Simulation summary

Task: estimate the r2SCAN result for a sheet of VOCl.
Answer: largest spin moment on one atom 1.877 μB

Task: estimate the LDA result for LiNi2 (Fd-3m).
Answer: volume 11.4 Å³ per atom

Q: What does HSE06 give for CsErCdTe$_3$ (No. 63) (+1.5% uniaxial strain along [001], other dimensions held)?
A: The magnetic moment is 0.50 μB per atom.

Task: estimate the SCAN result for Lu$_2$TiNbO$_7$ (No. 8) (remark: doubtful: it includes the strain energy of another functional's geometry).
Answer: formation energy -3.45 eV per atom